With HSE06, we obtain for TlBiF6 (R-3m, no. 166) a net magnetization of 0.00 Bohr magnetons per atom.
Calculations on La2Zn8Al9 (R-3m, no. 166) with r²SCAN yield an E_form of -0.22 eV atom⁻¹.